First-principles data

Sn3GeO5 [P21], temperature: 300, carriers: holes, doping: 19
functional: r2SCAN
calculated bandgap used in the calculation: 2.40 eV